| Formula | Space group | Theory | ΔH_f [eV per atom] |
|---|---|---|---|
| Ba2Fe2GeO7 | P21 | r2SCAN+U | -2.35 |